Calculated properties

Within HSE06-D3(BJ)//r2SCAN+rVV10, the reaction SiH2Cl2(g) + NH2* → NH(SiH2Cl)* + HCl(g) (exchange with a surface group; the two bonds swap partners) at a surface Al atom on otherwise bare AlN(10-10) surface (H on an adjacent N atom, 1.23 nm² surface cell) (remark: not checked against measurements; no saddle was found; the reference surface relaxed to a lower form; the surface rearranged as it relaxed) is found to have a reaction barrier with respect to the adsorbed initial state of 3.31 eV.
An ordered monolayer of the phosphonic acid C7H9O3P (R-PO(OH)2 → RPO3H* + H*, R = benzyl, H* on a surface anion) on bare monoclinic ZrO2(-111) (4.51 molecules per nm², 2 per cell) was studied in r2SCAN+rVV10 on rev-vdW-DF2 geometries (remark: this kind of calculation missed its lab check; such changes were mostly too negative; a proton has passed between the heads, so the equation gives their average form), where its coating-induced vacuum level shift without band bending equals -0.76 eV.